DFT results

When K16PdTi15S40 (P1) (gap: own, wavelength: 589, thickness: 500) is calculated with r2SCAN with independent particles and r2SCANh's gap, the optical absorption coefficient α at 589 nm is 2.40 per μm, the theoretical maximum solar cell efficiency for a film 500 nm thick is 29.7 % and the electronic contribution to the relative permittivity at the independent-particle level is 6.59.
We ran r2SCAN with independent particles and HSE06's gap on Ti16Ge8O47Te (P1) (gap: HSE06, wavelength: 589, thickness: 500) and found that its optical absorption coefficient α at 589 nm is 0.00 per μm, its theoretical maximum solar cell efficiency for a film 500 nm thick is 1.6 %, its electronic contribution to the relative permittivity at the independent-particle level is 3.00 and its Abbe value is 22.2.
When KNd2CuS4 (Cmcm) (gap: HSE06, wavelength: 589, thickness: 500) is calculated with r2SCAN with independent particles and HSE06's gap, the optical absorption coefficient α at 589 nm is 0.89 per μm, the theoretical maximum solar cell efficiency for a film 500 nm thick is 12.2 % and the electronic contribution to the relative permittivity at the independent-particle level is 5.67.